Computed values

potassium dichloroargentate in P4/mmm, tetragonal by DFT-PBEsol → bulk modulus B0 32 GPa